First-principles data

We ran r²SCAN+rVV10 on the (110) surface of InGaS3 [C2/m] (11.0 Å film) (remark: doubtful: it includes the strain energy of another functional's geometry) and found that its surface energy per unit area is 0.8 J m-2.